First-principles data

* HfF<sub>4</sub>(100) surface, top Hf atom (originally bonded to 6 F) carrying 2 acnac (the surface has 2 F fewer; acnac = 4-iminopent-2-en-2-olate), cell area 1.52 nm²: r2SCAN+rVV10 (remark: a state may be metastable) Bader atomic charge of Hf 2.84 e, total ligand charge by Bader partitioning -1.04 e, displacement of the Hf atom toward the vacuum 0.24 Å, minimum bond length of the Hf atom to the surface 2.09 Å, number of remaining Hf–surface bonds 5
* gaseous ZrMe(OMe), name: methoxo(methyl)zirconium: ωB97M-V//ωB97X-D3(BJ) (remark: a ground state's spin is unsure) energy of the relaxed cation relative to the cation at the neutral geometry -0.35 eV, E(anion, optimized) − E(anion, neutral geometry) -0.07 eV
* cubic diamond (carbon), pair made of hydrogen at an interstitial site and a carbon self-interstitial, charge +1, Cs symmetry, local vibrational mode: the 2nd highest of 6 found about its light atoms: r2SCAN meta-GGA wave number within the harmonic approximation 1887 cm-1, wavenumber ν̃ in the harmonic approximation for ²H on the defect's H site 1862 cm-1, harmonic vibrational wavenumber after ¹²C → ¹³C isotopic substitution of the defect's C 1875 cm-1, wavenumber ν̃ in the harmonic approximation (C-13 replacing one C-12 atom 1.30 Å away from the defect's C) 1868 cm-1
* aqueous half-reaction [Fe(OH)(H2O)5]²⁺ + e⁻ ⇌ [Fe(OH)(H2O)5]⁺: PBE0-D3(BJ)/SMD//B3LYP-D4 with no outer waters and a literature proton hydration energy (remark: the same calculation in ωB97M-V/SMD missed its lab check; the method's mean absolute error on like measurements is 0.38 V) standard reduction potential vs. SHE 0.75 V
* Ag [Fm-3m], free-standing 1.42 nm thick (111) film, 6 atomic layers, 300 K, current along [1-21]: PBEsol + non-self-consistent spin-orbit coupling on rescaled r2SCAN geometries (remark: not checked against measurements) Sharvin conductance per unit width 15.6 G₀/nm, G<sub>ballistic</sub>/A 0.862 ×10¹⁵ S/m², specific ballistic conductance (G/A) divided by its bulk value 0.973, σ/σ<sub>bulk</sub> (same constant τ) 0.949
* bare (10-10) face of GaN, Cl atom (in Cl2MoO2; bonded to Mo, and to Ga of the surface) of reacted MoO2Cl2 (split into ClMoO2 (on Ga and N) and Cl (on Ga)), adsorbed at a surface density of 1.01 × 10¹⁴ per cm²: PBEsol ΔSCF on r2SCAN+rVV10 geometries (remark: not checked against measurements; other products may be lower) Cl 2p3/2 XPS chemical shift referenced to the Cl atom bonded to Mo in the free MoO<sub>2</sub>Cl<sub>2</sub> molecule -2.63 eV
* ruthenium metal (Ru) [No. 194], freestanding [0001]-oriented nanowire, 0.8 nm in diameter,, 16 atoms per unit cell: r2SCAN meta-GGA (remark: not checked against measurements; magnetic here, unlike the bulk, perhaps spuriously) E − E<sub>bulk</sub> per atom at 0 K 1.461 eV/atom, excess energy normalized by the nominal surface area at 0 K 3.47 J m-2
* adsorbed CHF<sub>3</sub> on clean Pnma NiSi(010), with b the shortest cell edge, not dissociated, surface concentration 0.89E14 cm-2: rev-vdW-DF2 (remark: not checked against measurements; the thin slab distorts; the surface is metastable, as it has a lower form) adsorption energy, defined as E(adsorbate/surface) − E(surface) − E(free adsorbate) -0.17 eV
* interstitial hydrogen in amorphous indium gallium zinc oxide (In:Ga:Zn = 2:1:1), realization no. 2 of the 171-atom cell: HSE06 (relaxed in HSE06) (remark: a learned potential made the glass; not checked against measurements; the RPA puts such levels lower in energy) E<sub>CBM</sub> − ε(+1/-1) for the lowest-energy site at each q (hydride only at q = -1) -0.86 eV, depth of the thermodynamic transition level ε(+1/-1) below the CBM, using the most stable site for each charge -0.40 eV
* ZnInGaO4 [R3m], As on In's site, ordered model, charge +2, no free-carrier scattering, 1e20 defects/cm³, averaged over directions: HSE06 (partly with r2SCAN force constants) + T-matrix and Boltzmann transport (remark: the same calculation in r2SCAN missed its lab check on dopants that give free carriers; the real, disordered material conducts heat much less well) phonon thermal conductivity at 300 K with the defect's mass mismatch but unchanged force constants 24.8 W m⁻¹ K⁻¹
* MgO [Fm-3m], interstitial O, charge +1, spin 1/2, about C2h symmetry, nucleus: O with 6 Mg at 2.10 to 2.13 Å, 2.58 Å from the atom with the most spin, mean of 4 alike: r2SCAN on HSE06 geometries quadrupolar coupling constant χ of oxygen-17 -0.36 MHz, site spin magnetisation (Voronoi-cell integration) 0.044 electrons
* Ir(CH<sub>2</sub>CHCH<sub>2</sub>)(ad) + H(ad) → Ir(ad) + CH<sub>3</sub>CHCH<sub>2</sub>(ad) on IrSi(011) (Si termination, b < a < c): rev-vdW-DF2 (remark: this method missed its lab check; the saddle is only one stage's, and another may be higher; the barrier may be far too high, as the path may not begin at the reactant's lowest pose; DFT didn't follow the whole path) activation energy E<sub>a</sub> (reference: reactants adsorbed separately) 1.77 eV